Simulation summary

a-Si3N4 with an areal density of 4.3 per nm² for NH2 and 4.3 per nm² for NH, reaction N-H* + SiMe3Cl → N-SiMe3* + HCl (SiMe3Cl = chlorotrimethylsilane), A = 1.16 nm² per cell by r²SCAN+rVV10 (remark: its edge-sharing tetrahedra may be unusually reactive; one patch of a glass that a learned potential made; the slab has a lower form) → length of the new Si-N bond in the product 1.72 Å
Si(100)-2×1 surface with one NH2 and one H per dimer and all NH2 groups aligned on one side of the row, reaction NH2* + aniline → NHPh* + NH3 (surface group's replacement), in-plane supercell area of 1.18 nm² by r²SCAN+rVV10 → length of the new Si-N bond in the product 1.75 Å
SiOCH model surface of methylated a-SiO2 (2.8 Si-CH3/nm², 1.4 OH/nm²), reaction OH* + triazole → C2H2N3* + H2O (triazole = 1,2,4-triazole), A = 1.45 nm² per cell by r²SCAN+rVV10 (remark: one patch of a glass that a learned potential made; the slab may have a lower form) → length of the new Si-N bond in the product 1.75 Å
amorphous Si2N2O surface terminated with 1.7 NH2, 3.4 OH and 3.4 NH groups per nm², reaction OH* + aniline → NHPh* + H2O, A = 1.18 nm² per cell by r²SCAN+rVV10 (remark: its edge-sharing tetrahedra may be unusually reactive; one patch of a glass that a learned potential made; the slab has a lower form) → length of the new Si-N bond in the product 1.73 Å